formula; space group; system; theory; remark; result
one Pd atom replacing one Si atom 1.5 Å under the Si-terminated (011) face of IrSi; -; b < a < c setting; rev-vdW-DF2; "this method missed its lab check on pure metals; a whole plane shifted sideways, so it may depend on the slab's size; reference state: a whole plane shifted sideways, so it may depend on the slab's size"; E_segr from a like site at 4.5 Å depth to this site (negative if exothermic) -0.40 eV
a free-standing (-101) film of 8 cation layers cut from monoclinic (P21/c) HfO2; -; with 3 H2O taken up on each face per 35 Å² cell; r2SCAN+rVV10; not checked against measurements; "deviation of the cation interplanar spacing d_1,2 from its bulk value (planes indexed from the surface, averaged over the two film surfaces) 3.4 %; deviation of the cation interplanar spacing d_2,3 from its bulk value (planes indexed from the surface, averaged over the two film surfaces) 1.0 %; deviation of the cation interplanar spacing d_3,4 from its bulk value (planes indexed from the surface, averaged over the two film surfaces) 0.2 %; deviation of the cation interplanar spacing d_4,5 from its bulk value (planes indexed from the surface, averaged over the two film surfaces) 0.8 %"
HfO2 (monoclinic, (010) orientation) between TiN(001) electrode layers; -; "F on N's site (in the electrode's outer plane; nearest its centre are F at 0.0 Å, Ti at 2.3 Å and Ti at 2.3 Å) in a stack"; PBEsol on r2SCAN geometries; "atoms' shifts narrowly missed their lab check; one small model of the interface; the stack has a lower, rebuilt form"; "average initial-state N 1s BE shift due to the defect for the 3 atoms in the higher-valued of 2 groups 3.0 Å from its center 0.11 eV; initial-state ΔBE(O 1s) due to the defect (avg. of 2 atoms, 3.1 Å from defect center) 0.12 eV; initial-state contribution to the defect-induced N 1s binding-energy shift of an atom 3.1 Å from the defect's center 0.04 eV"
Ru(0001) with no preadsorbed species; -; "band of the rock of CH3 bonded to N (mixed with the Hf-N stretch of N bonded to two C and Hf; skeletal bend at N bonded to two C and two Ru; the 4th highest in wavenumber of 4 such; 2 modes per cell) at the reacting site after the step Hf(NMe2)4 → Hf(NMe2)3* + NMe2*, 1.0 nm² surface cell"; PBEsol; "such values missed their lab check in r2SCAN+rVV10; the product may have lower forms"; harmonic band position averaged over modes with intensities as weights 502 1/cm
β-Si3N4; P63/m; C on Si's site next to Ti on Si's site, net spin 0 μB at charge -2 and 1 μB at charge -3, in a metastable form at charge -3; DD-r2SCAN + one-dimensional multiphonon theory with HSE06 coupling; "the spin is unsure; the repulsion is overstated; such values missed their lab check badly, and real capture can be far faster"; direct multiphonon-emission cross section for conduction-band electron capture at 300 K, q = -2 1.1e-21 cm²
supported Nb_6 cluster on a single layer of WS2; -; most stable of the structures adsorbed flat; r2SCAN+rVV10; -; "shortest Nb-Nb distance in the cluster 2.23 angstrom; shortest distance to a surface S atom 2.43 angstrom; total Bader charge of the cluster 1.92 e; Hirshfeld-partitioned net spin moment on the supported cluster 0.1 μ_B; adhesion energy from a single-point free-cluster reference at the supported geometry (positive if bound) 5.29 eV"
Si; -; carbon interstitial defect, overall spin moment 1 μB when the defect charge is +1, 0 μB when it is 0; DD-r2SCAN; "from an extrapolated curve; such barriers missed their lab check, and real ones can be far lower"; Eb,p (classical, CC diagram, q = 0 before capture) 0.16 eV
indium aluminum phosphide InAl3P4; P-43m; palladium substitutional on indium, chemically ordered alloy; DD-RSH-CAM; -; "dNN(Pd–P) at q = +2 2.35 angstrom; magnitude of the Pd displacement from its lattice site for defect charge +2 0.07 angstrom; dNN(Pd–P) at q = +1 2.34 angstrom; magnitude of the Pd displacement from its lattice site for defect charge +1 0.17 angstrom; dNN(Pd–P) at q = -1 2.39 angstrom; magnitude of the Pd displacement from its lattice site for defect charge -1 0.15 angstrom"
the reaction MoO2(acac)2* → MoO(acac)2* + O* on Mo(110) precovered with 9.1 NH per nm²; -; 1.75 nm² cell, acac: acetylacetonate; optB88-vdW//rev-vdW-DF2; "the same calculation in rev-vdW-DF2 missed its lab check on clean surfaces' barriers; the layer has a lower arrangement that the search missed; the barrier may be too high, as the path starts above the reactants' lowest state; the layer rearranges into a higher form than its reference, and a lower one may exist; it binds differently on the clean surface"; ΔETS relative to the clean surface (gas-phase reference for both) 3.34 eV
rock-salt SrO with 4 Be for Sr in 16 formula units; -; one quasi-random cell, stress-free, space group P1, pseudocubic axes a ≤ b ≤ c; PBEsol on r2SCAN+rVV10 geometries; not checked against measurements; "average BEC of O along a -2.21 e; average Born dynamical charge of O along b -2.23 e; average dynamical effective charge of oxygen in the c direction -2.12 e"
a-InZnO (In:Zn = 2:1); -; "O atom (bonded to 4 In; 2.82 Å from the defect) at an O vacancy with one H 3.1 Å away (charge -1; as H on metal; the missing O was bonded to 3 In; the metals nearest to the vacant site are In at 1.5 Å, In at 2.1 Å, In at 2.4 Å, Zn at 2.4 Å and In at 3.6 Å)"; r²SCAN; "such values missed their lab check; a learned potential made the glass; it may ionize in a larger cell; metals trap two of the electrons, and in HSE06 such forms are almost never as stable as charge +1; includes a lasting rearrangement of the glass"; "¹⁷O quadrupolar coupling constant C_Q 1.88 MHz; asymmetry parameter η of the electric field gradient tensor 0.30"
bare θ-TaN(0001), ending in Ta; -; "Cl atom (in ClMo; bonded to Mo, and to 3 Ta of the surface) of reacted MoO2Cl2 (split into ClMo (on Ta), 2 × O (on Ta) and Cl (on Ta)), coverage 1.12 per nm²"; r2SCAN ΔSCF on r2SCAN+rVV10 geometries; "its lab check passed, but had no case like this; the surface is metastable, as it has a lower form; other products may be lower"; binding energy of the Cl 2p3/2 photoemission line (zero at the Fermi level, calibrated using one measured line) 200.57 eV
amorphous In-Ga-Zn-O (In:Ga:Zn = 3:2:1); -; "O atom (bonded to 2 Ga and 1 Zn; to 2 Ga and 2 Zn without the defect; 3.31 Å from the defect) at interstitial H (charge +1; as a hydroxyl; nearest metals Zn at 2.4 Å, In at 2.6 Å, Zn at 2.8 Å, Ga at 3.2 Å and Ga at 3.4 Å)"; r²SCAN; "not checked against measurements; a learned potential made the glass; without the cell's charged background, about 0.2 eV higher per unit of positive charge; with the core hole its sign may differ"; "initial-state O 1s binding energy relative to the average for oxygen in the defect-free film -0.15 eV; initial-state oxygen 1s core-electron binding energy minus that of the same atom without the defect -0.71 eV"
amorphous In-Ga-Zn oxide (In:Ga:Zn = 1:1:2); -; "Zn atom (bonded to 4 O; 3.27 Å from the defect) at interstitial H (charge -1; as a hydroxyl; nearest metals Zn at 2.5 Å, Zn at 2.6 Å, Ga at 2.7 Å, In at 2.9 Å and Zn at 3.0 Å)"; r²SCAN; "not checked against measurements; a learned potential made the glass; metals trap two of the electrons, and in HSE06 such forms are almost never as stable as charge +1; includes a lasting rearrangement of the glass; without the cell's charged background, about 0.2 eV higher per unit of positive charge; with the core hole its sign may differ"; "initial-state Zn 1s binding energy relative to the average for zinc in the defect-free film 0.30 eV; initial-state zinc 1s core-electron binding energy minus that of the same atom without the defect 0.21 eV"
zinc-blende BN; -; magnesium substitutional on boron complexed with a magnesium substitutional on boron, charge -1, spin 1/2, about C2v symmetry, nucleus: B with 4 N at 1.51 to 1.58 Å, 2.95 Å from the atom with the most spin, mean of 4 alike; HSE06; in a test radical the isotropic part was over 25% off the all-electron value; "A(¹¹B) principal value (smallest in magnitude) -2.94 MHz; middle ¹¹B hyperfine tensor eigenvalue (ordered by magnitude) -4.32 MHz; principal ¹¹B hyperfine coupling constant with the largest absolute value -5.30 MHz; core-polarization correction to the ¹¹B Fermi-contact hyperfine coupling 0.46 MHz"
SiO2(101) surface (α-cristobalite) bearing 4.9 OH/nm² as single silanols; -; "reaction O-SbCl2* + H2S → O-SbCl(SH)* + HCl (co-reactant's ligand exchange; following O-H* + SbCl3 → O-SbCl2* + HCl; the grafted Sb is bonded to one O of the surface), 1.63 nm² supercell"; HSE06-D3(BJ)//r2SCAN+rVV10; "r2SCAN+rVV10 missed its lab check on barriers; a higher saddle may lie on the way"; "transition-state energy relative to the adsorbed state 0.69 eV; ETS relative to separated reactants 0.20 eV; Ea,rev (from adsorbed products) 0.22 eV; Ea,overall incl. desorption (largest energy increase from any state to a later one) 0.77 eV"
the aqueous cleavage of the Sn-N bond of Sn(OH)3-NHSn(OH)3 (a cluster model of the oxidised surface of a nitride of Sn) by OH⁻; -; 3 further explicit waters, etchant at 1 mol/L, hydrolysis; ωB97M-V/C-PCM//B3LYP-D4; "this method missed its lab check; the metal has fewer neighbors than in many solids, so may react far more easily than its film; the metal may hold too few waters; ωB97M-V's barriers on metals are below measured ones; forms with a further bridge, which can be much lower, were left out"; "Gibbs energy of activation at 25 °C taken as the largest increase from the reactants or any preceding minimum 59.9 kJ/mol; lg(k/s⁻¹) per bond from Eyring theory at 25 °C and c(etchant) = 1 mol/L 2.3"
gallium nitride GaN; -; iron substitutional on gallium complexed with a germanium substitutional on gallium, charge 0, spin 2, about C1 symmetry, nucleus: Ga with 4 N at 1.90 to 2.00 Å, 3.17 Å from the atom with the most spin; r2SCAN on HSE06 geometries; -; Voronoi atomic spin population ρ 0.009 electrons
a-GaZnO (Ga:Zn = 1:1); -; "Zn atom (bonded to 4 O; 2.80 Å from the defect) at interstitial H (charge +1; as a hydroxyl; nearest metals Zn at 2.5 Å, Ga at 2.5 Å, Ga at 2.5 Å, Ga at 2.6 Å and Zn at 2.8 Å)"; r²SCAN; "not checked against measurements; a learned potential made the glass; includes a lasting rearrangement of the glass; without the cell's charged background, about 0.2 eV higher per unit of positive charge; with the core hole its sign may differ"; "initial-state Zn 1s binding energy relative to the average for zinc in the defect-free film -0.04 eV; initial-state zinc 1s core-electron binding energy minus that of the same atom without the defect 0.04 eV"
amorphous InGaZnO4 with a low mass density of 5.24 g cm⁻³; -; "Zn atom (bonded to 4 O; 2.49 Å from the defect) at interstitial H (charge -1; as a hydroxyl; nearest metals Zn at 2.5 Å, Zn at 2.6 Å, In at 2.8 Å, Ga at 2.9 Å and Zn at 3.1 Å)"; LAK on r2SCAN geometries; "such values missed their lab check; a learned potential made the glass; the structure isn't a minimum in HSE06; metals trap two of the electrons, and in HSE06 such forms are almost never as stable as charge +1"; ⁶⁷Zn NMR quadrupolar coupling parameter C_Q -23.5 MHz
alpha-CaF2; -; lanthanum substitutional on calcium complexed with a fluorine interstitial, charge 0, atom: F with 3 Ca at 2.38 to 2.42 Å and 1 La at 2.46 Å, 2.5 Å from the defect; r2SCAN ΔSCF; such values missed their lab check, which had only other elements; "ΔEB(F 1s) relative to the perfect crystal 0.28 eV; initial-state component of the fluorine 1s XPS chemical shift, referenced to the defect-free host 0.43 eV; screening contribution to the F 1s binding-energy shift with respect to the pristine crystal -0.15 eV"
perovskite SrZrO3 with 1 V_Sr + 1 V_O per 8 f.u.; -; Pm-symmetry configuration, lowest in energy of those found, stress σ = 0, pseudocubic directions with c ≥ b ≥ a; LDA; the same calculation in PBEsol on the r2SCAN+rVV10 structure missed its lab check; "a-axis high-frequency permittivity ε∞ 4.53; ε^∞_bb 4.58; high-frequency dielectric constant along c 4.40"
monoclinic ZrO2; P21/c; Y on Zr's site next to interstitial H, charge -1, spin 1/2, about C1 symmetry, nucleus: Zr with 7 O at 2.05 to 2.29 Å, 5.7 Å from the atom with the most spin; DD-PBE0 on HSE06 geometries; "not checked against measurements; this charge is never the stable one"; ⁹¹Zr quadrupole coupling constant CQ -25.4 MHz
Pd adsorbed on free-standing monolayer 1T-PtS2; -; -; rev-vdW-DF2; -; equilibrium charge state at midgap 0.00 e
amorphous In-Ga-Zn oxide (In:Ga:Zn = 1:3:2); -; "In atom (neighbours O at 2.03, 2.14, 2.16, 2.23 and 2.24 Å; nearest metal Ga at 2.95 Å; 2.18 Å from the defect) at an O vacancy (charge +2; the missing O was bonded to 2 In and 1 Ga; nearest metals In at 2.2 Å, Ga at 2.8 Å, In at 3.0 Å, Zn at 3.2 Å and Ga at 3.3 Å)"; HSE06 ΔSCF on r2SCAN geometries; "not checked against measurements; a learned potential made the glass; without the cell's charged background, about 0.2 eV higher per unit of positive charge"; XPS chemical shift ΔEb of the In 3d level relative to its mean in the defect-free film 0.71 eV
bare (110) surface of RuO2; -; ordered monolayer of the carboxylic acid C9H18O2 (R-COOH → RCOO* + H*, R = octyl, H* on a surface anion); rev-vdW-DF2; "not checked against measurements; r2SCAN+rVV10's magnetism here may be an artefact; a small difference, which magnifies errors; at one density or more, not every molecule is bonded to the surface; at one density or more, protons moved, so the layer isn't quite the equation's product; at one density or more, without spin, though the layer may be magnetic"; reaction energy per additional molecule as coverage goes from 3.40 to 5.10 nm⁻² (negative if favourable) -1.4 eV
clean (101) face of TiO2 in the anatase structure; -; "Cl atom (bonded to Mo, and to Ti of the surface; Cl-Mo 2.86 Å, Cl-surface Ti 2.39 Å) of intact adsorbed MoOCl4, coverage = 0.86/nm2"; r2SCAN ΔSCF on r2SCAN+rVV10 geometries; "not checked against measurements; partly dissociated, with a bond stretched by over 18%; at best metastable, as a reacted form is lower"; "Cl 2p3/2 core-level shift (CLS) from the line of Cl bound to Mo in gas-phase MoOCl4 -2.45 eV; initial-state contribution to the Cl 2p3/2 core-level shift relative to Cl bonded to Mo in gas-phase MoOCl4 -1.38 eV; electronic relaxation part of the chlorine 2p3/2 XPS shift, referenced to Cl attached to Mo in MoOCl4 vapour -1.07 eV"
alpha-Al2O3; R-3c; vanadium substitutional on aluminum, charge +1, spin 1/2, about C1 symmetry, nucleus: O with 3 Al at 1.87 to 2.01 Å and 1 V at 1.88 Å, 1.88 Å from the atom with the most spin; r2SCAN on HSE06 geometries; -; "nuclear quadrupole coupling constant of ¹⁷O -1.79 MHz; Voronoi atomic spin population ρ 0.022 electrons"
a-GaZnO (Ga:Zn = 5:1); -; "O atom (bonded to 2 Ga and 1 Zn; 3.45 Å from the defect) at an O vacancy holding one H (charge -1; as H on metal; the missing O was bonded to 3 Ga; nearest metals Ga at 1.6 Å, Ga at 1.7 Å, Ga at 2.2 Å, Ga at 3.2 Å and Ga at 3.3 Å)"; HSE06 on r2SCAN geometries; "such values missed their lab check; a learned potential made the glass; metals trap two of the electrons; the sign means little, as η is near 1"; ¹⁷O quadrupolar coupling constant C_Q -4.70 MHz
cluster-model (Si10, H-capped, (100)-like) edge Si(OH)F-Si bond under oxidation by H2O2 with F⁻ in aqueous solution; -; 3 extra waters included explicitly, relative to the preassociated etchant at 1 M, multistep oxidation path; ωB97M-V/C-PCM//B3LYP-D4; this method missed its lab check; "reactant-complex free energy at 25 °C, referenced to the free reactants 10.4 kJ/mol; Gibbs free energy of the first transition state (Si-O bond formation and 2 H transfers) relative to the separated reactants at 25 °C 33.8 kJ/mol; free energy of the adduct intermediate relative to the isolated reactants at 25 °C 10.5 kJ/mol; relative free energy ΔG of transition state 2 (3 H transfers accompanying Si–O formation and rupture of Si–Si and O–O) at 25 °C with the separated reactants taken as zero 32.3 kJ/mol; product-complex free energy at 25 °C, referenced to the free reactants -509.2 kJ/mol"
gaseous SiF2(SH); -; name: difluoro(sulfanyl)silicon; binary-encounter-Bethe (BEB) theory on G0W0 levels//ωB97X-D3(BJ); not checked against measurements; "Maxwell-averaged electron ionisation rate coefficient ⟨σv⟩ at Te = 2 eV 1.9e-16 m³/s; Maxwell-averaged electron ionisation rate coefficient ⟨σv⟩ at Te = 3 eV 1.5e-15 m³/s; Maxwell-averaged electron ionisation rate coefficient ⟨σv⟩ at Te = 5 eV 1e-14 m³/s; Maxwell-averaged electron ionisation rate coefficient ⟨σv⟩ at Te = 10 eV 5.5e-14 m³/s"
magnesium oxide MgO; -; aluminum substitutional on magnesium complexed with a hydrogen interstitial defect, charge 0, Cs symmetry, local vibrational mode: the 3rd highest of 4; HSE06 at r2SCAN's lattice; -; harmonic mode frequency ω (78-site supercell, Brillouin zone sampled at one point) 1496 1/cm